Q: What does hybrid DFT (HSE06) give for interstitial F in amorphous In-Ga-Zn oxide (In:Ga:Zn = 1:1:4) (mean over sites) (remark: a learned potential made the glass; not checked against measurements; a lower hop is often missed; one hop doesn't show how mobile it is)?
A: The minimum single-hop activation energy for F migration, q = -1 is 0.80 eV.

Q: What does hybrid DFT (HSE06) give for H interstitial in amorphous Ga-Sn-O (Ga:Sn = 1:1) (site mean) (remark: a learned potential made the glass; not checked against measurements; in r2SCAN it would probably ionise first at some sites)?
A: The min. hopping barrier (single hop), H moving among metals, charge state -1 is 1.16 eV.

Q: What does hybrid DFT (HSE06) give for vacant O site in amorphous In–Ga–Zn oxide (In:Ga:Zn = 3:1:1) (mean over 3 sampled sites, local environment of O: 2 In + 1 Ga) (remark: a learned potential made the glass; not checked against measurements)?
A: The E_a,min (single vacancy hop, q = +2) is 0.41 eV.

Q: What does HISS give for an O vacancy in amorphous Al-Sn-Zn oxide (Al:Sn:Zn = 1:2:4) (mean over sites) (remark: a learned potential made the glass; not checked against measurements)?
A: The E_a,min (single vacancy hop, q = +2) is 0.75 eV.

Q: What does DFT (r2SCAN) give for H interstitial in amorphous In-Si-O (In:Si = 5:1) (site mean) (remark: a learned potential made the glass; not checked against measurements; in r2SCAN it would probably ionise first at some sites)?
A: The min. hopping barrier (single hop), H moving among metals, charge state -1 is 0.78 eV.

Q: What does hybrid DFT (HSE06) give for interstitial H in amorphous InGaZnO4 (mean over 7 sites with 2 In + 1 Ga around the hydroxyl's O) (remark: a learned potential made the glass; not checked against measurements)?
A: The lowest single-hop oxygen-to-oxygen proton migration barrier, charge +1 is 0.61 eV.

Q: What does DD-PBE0 give for an O vacancy in amorphous In-Al oxide (In:Al = 2:1) (mean over sites) (remark: a learned potential made the glass; not checked against measurements)?
A: The E_a,min (single vacancy hop, q = +2) is 0.60 eV.

Task: estimate the DD-PBE0 result for an O vacancy with one H inside, in amorphous InNbO (cation ratio In:Nb = 5:1) (site mean) (remark: a learned potential made the glass; not checked against measurements).
Answer: smallest single-jump barrier for metal-bonded H to form a hydroxyl group, charge state +1 1.30 eV and min. hopping barrier (single hop), H moving among metals, charge state +1 1.48 eV

Q: What does DD-PBE0 give for an O vacancy in amorphous In-Si oxide (In:Si = 14:1) (mean over sites) (remark: a learned potential made the glass; not checked against measurements)?
A: The E_a,min (single vacancy hop, q = +2) is 0.54 eV.

Q: What does hybrid DFT (HSE06) give for an O vacancy in amorphous In-Sn-Zn oxide (In:Sn:Zn = 4:1:1) (mean over 4 sites with 4 In around the O site) (remark: a learned potential made the glass; not checked against measurements)?
A: The E_a,min (single vacancy hop, q = +2) is 0.51 eV.